Q: What does HSE06 give for a substitutional technetium impurity at the silicon site (Tc_Si) in 4H-silicon carbide [P6_3mc, hexagonal] (4H polytype, charge 0, spin 1/2, on the quasi-cubic site of Si, about C1 symmetry, nucleus: Si with 4 C at 1.87 to 1.89 Å, 3.1 Å from the atom with the most spin) (remark: the isotropic part lacks core polarization)?
A: The weakest principal silicon-29 hyperfine coupling is -15.6 MHz, the ²⁹Si hyperfine parameter A_2 (principal values ordered by magnitude) is -16.1 MHz and the largest-magnitude principal component of A(²⁹Si) is -21.4 MHz.